crystal & symmetry & system & theory & remark & theoretical widest gap near the Fermi level [eV] & theoretical gap between filled and empty levels [eV] \\
\hline
Cs2SnBrI3 & Immm, no. 71 & Se on the I site (Se(I)) (6-fold site), on 1 of 15 sublattice sites & DFT-PBEsol & doubtful: it relaxed to a cell whose proportions differ from the given one's by over 8% & 0.596 & 0.000 \\